{"compound": "ilmenite-type manganese metastannate", "system": "element: Mn", "method": "PBEsol+U+V", "average linear-response Hubbard U [eV]": 6.55, "metal–ligand Hubbard ⟨V⟩ (LR) [eV]": 0.79, "d-state share of the valence band edge calculated with PBEsol+U+V [%]": 23}